Crystal  Space group  System  Theory  Result
orthorhombic CsCaVF7  Cmcm  -  PBE+U  volume 16.2 Å³/atom
Ga3AlN3Sb  P3m1  +2% biaxial strain in the (0001) plane  rev-vdW-DF2  calculated band gap 0.00 eV
alpha-sodium hydroxide  -  -1.5% axial strain in the [100] direction  DFT (PBE)  longest distance from Na to its first shell of neighbours 2.433 Å; mean transverse strain 0.387 %
trigonal GeTi3O8  P312  -4.5% axial strain in the [0001] direction  PET-OMat-S+D3(BJ) (machine-learned potential)  energy relative to the unstrained cell 9.713 meV/atom; uniaxial stress, positive in tension -2.946 GPa